First-principles data

We ran PBEsol on HfSnTe4 (space group P-4m2) and found that its average DOS within approximately ±0.2 eV of the Fermi level is 0.526 states/eV per atom.
We ran PBEsol on tetragonal ThIr$_2$Si$_2$ (space group P4/nmm, tetragonal) (-1.5% biaxial strain parallel to (001)) (remark: doubtful) and found that its average DOS within approximately ±0.2 eV of the Fermi level is 0.519 states/eV per atom and its energy relative to the unstrained structure is 7.244 meV per atom.
When BiSb (space group F-43m) is calculated with AM05, the average DOS within approximately ±0.2 eV of the Fermi level is 0.463 states/eV per atom and the ΔE (vs. R3m phase) is 296.2 meV per atom.
When monoclinic CoAl$_7$ (space group P2/m, monoclinic) (+3% (001) biaxial strain, out-of-plane dimension fixed) is calculated with PBEsol, the average DOS within approximately ±0.2 eV of the Fermi level is 0.496 states/eV per atom, the energy relative to the unstrained structure is 16.76 meV per atom and the average in-plane normal stress (+ tensile, − compressive) is 5.704 GPa.
When rhombohedral InScO$_3$ (space group R3m, rhombohedral) is calculated with vdW-DF-C09 (remark: doubtful), the average DOS within approximately ±0.2 eV of the Fermi level is 0.089 states/eV per atom.
We ran PBE on orthorhombic RuPdPtNi (space group Pmmm, orthorhombic) and found that its average DOS within approximately ±0.2 eV of the Fermi level is 1.647 states/eV per atom and its average Fermi velocity is 2.799 10⁵ m/s.
When tetragonal SrPd$_2$Ge$_2$ (space group I4/mmm, tetragonal) (in the unit cell of SrNi$_2$Ge$_2$) is calculated with r2SCAN, the average DOS within approximately ±0.2 eV of the Fermi level is 0.563 states/eV per atom.
We ran r2SCAN on orthorhombic ZrTiN (space group Pmn2$_1$, orthorhombic) and found that its average DOS within approximately ±0.2 eV of the Fermi level is 0.456 states/eV per atom.
When As2OTe2 (space group P4/nmm) is calculated with SCAN (remark: doubtful), the average DOS within approximately ±0.2 eV of the Fermi level is 0.134 states/eV per atom.
We ran PBE on Cr2Fe2C (space group P4/mmm) (-1% uniaxial strain along [001]) (remark: doubtful: the average over energy may be far from the value at the Fermi level itself, and can even change the other way) and found that its average DOS within approximately ±0.2 eV of the Fermi level is 0.907 states/eV per atom.
When orthorhombic VWSi$_4$ (space group F222, orthorhombic) (in the unit cell of TiWSi$_4$) is calculated with LDA, the average DOS within approximately ±0.2 eV of the Fermi level is 0.546 states/eV per atom.
Experiment gives unstrained SrRuO3 (perovskite, Pnma) an ordered moment of 1.4 μB (for Ru, neutron diffraction). When SrRuO3 (space group I4/mcm) (+1% uniaxial strain along [110]) is calculated with PBE, the average DOS within approximately ±0.2 eV of the Fermi level is 0.447 states/eV per atom, the spin polarization ratio near the Fermi energy is -35.62 %, the largest local spin magnetic moment μ$_{spin}$ is 1.310 Bohr magnetons, the energy relative to the unstrained structure is 0.830 meV per atom and the uniaxial stress σ (positive in tension) is 2.257 GPa.
We ran PBE on RuRhCo2 (space group Cm) (+2% biaxial strain in the (010) plane, other dimensions held) and found that its average DOS within approximately ±0.2 eV of the Fermi level is 1.373 states/eV per atom, its average Fermi velocity is 2.611 10⁵ m/s, its spin polarization ratio near the Fermi energy is -2.79 %, its largest local spin magnetic moment μ$_{spin}$ is 1.539 Bohr magnetons, its energy relative to the unstrained structure is 14.96 meV per atom and its average in-plane normal stress (+ tensile, − compressive) is 9.492 GPa.
We ran PBE on tetragonal La$_2$Sc$_2$GeSi (space group I4mm, tetragonal) and found that its average DOS within approximately ±0.2 eV of the Fermi level is 1.238 states/eV per atom.
When MoPtTe4 (space group P-3m1) is calculated with SCAN (remark: doubtful), the average DOS within approximately ±0.2 eV of the Fermi level is 0.449 states/eV per atom.
We ran PBE+D3(BJ) on Br1 Hg2 Sb1 (space group R3m, #160) (in the unit cell of Hg2AsBr) and found that its average DOS within approximately ±0.2 eV of the Fermi level is 0.172 states/eV per atom and its average Fermi velocity is 5.343 10⁵ m/s.
When orthorhombic Ag$_3$CuPd$_2$Sn$_2$ (space group Amm2, orthorhombic) is calculated with PBEsol (remark: doubtful), the average DOS within approximately ±0.2 eV of the Fermi level is 0.347 states/eV per atom.
We ran r2SCAN on trigonal TaSnS$_2$Se$_2$ (space group P3m1, trigonal) and found that its average DOS within approximately ±0.2 eV of the Fermi level is 0.459 states/eV per atom.
We ran PBE on rhombohedral SnSiGe$_2$ (space group R3m, rhombohedral) (remark: doubtful) and found that its average DOS within approximately ±0.2 eV of the Fermi level is 0.045 states/eV per atom.
We ran r2SCAN on L12 La$_3$In and found that its average DOS within approximately ±0.2 eV of the Fermi level is 1.285 states/eV per atom, its average Fermi velocity is 3.102 10⁵ m/s, its Hill shear modulus is 19.18 GPa, its Young's modulus (Voigt–Reuss–Hill average) is 49.42 GPa, its C11 is 58.88 GPa and its C12 is 28.96 GPa.
We ran LDA on hexagonal TaNbN$_2$ (space group P$\bar{6}$m2, hexagonal) and found that its average DOS within approximately ±0.2 eV of the Fermi level is 0.080 states/eV per atom.
We ran PW91 on tetragonal La$_2$MnAlO$_6$ (space group P4/mmm, tetragonal) (remark: doubtful) and found that its average DOS within approximately ±0.2 eV of the Fermi level is 0.198 states/eV per atom and its spin polarization ratio near the Fermi energy is -40.56 %.
When tetragonal CaRuO$_2$S (space group P4/mmm, tetragonal) is calculated with WC, the average DOS within approximately ±0.2 eV of the Fermi level is 0.529 states/eV per atom.
We ran r2SCAN on hexagonal TaNbMoP$_3$ (space group P$\bar{6}$, hexagonal) and found that its average DOS within approximately ±0.2 eV of the Fermi level is 0.414 states/eV per atom.
We ran PBE on MnFeNi6 (space group P4/mmm) (+0.8% uniaxial strain along [001]) and found that its average DOS within approximately ±0.2 eV of the Fermi level is 0.742 states/eV per atom, its spin polarization ratio near the Fermi energy is -39.66 %, its largest local spin magnetic moment μ$_{spin}$ is 3.376 Bohr magnetons, its energy relative to the unstrained structure is 0.381 meV per atom and its uniaxial stress σ (positive in tension) is 1.320 GPa.
We ran PBEsol on orthorhombic NiCo$_2$Si$_6$ (space group Immm, orthorhombic) and found that its average DOS within approximately ±0.2 eV of the Fermi level is 0.233 states/eV per atom.
When orthorhombic Fe$_3$NiO$_4$ (space group Pmmm, orthorhombic) (+2% (001) biaxial strain, out-of-plane dimension fixed) is calculated with PBEsol (remark: doubtful), the average DOS within approximately ±0.2 eV of the Fermi level is 1.024 states/eV per atom, the spin polarization ratio near the Fermi energy is -49.44 % and the energy relative to the unstrained structure is 30.91 meV per atom.
When tetragonal SrCa$_6$Cd (space group P4/mmm, tetragonal) is calculated with PBEsol, the average DOS within approximately ±0.2 eV of the Fermi level is 1.064 states/eV per atom.
When rhombohedral La$_2$Ag$_4$ZnAl (space group R$\bar{3}$m, rhombohedral) is calculated with LDA, the average DOS within approximately ±0.2 eV of the Fermi level is 0.546 states/eV per atom.
When Cr2AlAs (space group P21) (-3% biaxial strain in the (100) plane) is calculated with rSCAN, the average DOS within approximately ±0.2 eV of the Fermi level is 0.617 states/eV per atom, the spin polarization ratio near the Fermi energy is 16.46 % and the largest local spin magnetic moment μ$_{spin}$ is 1.792 Bohr magnetons.
When Si4GeSn3 (space group P2) (+1.5% shear strain between [001] and [010]) is calculated with PBEsol, the average DOS within approximately ±0.2 eV of the Fermi level is 0.042 states/eV per atom, the energy relative to the unstrained structure is 0.816 meV per atom and the shear stress σ$_s$ is 0.692 GPa.
We ran r2SCAN on Cd2Sn (space group P63/mmc) (at 6 GPa) and found that its average DOS within approximately ±0.2 eV of the Fermi level is 0.410 states/eV per atom.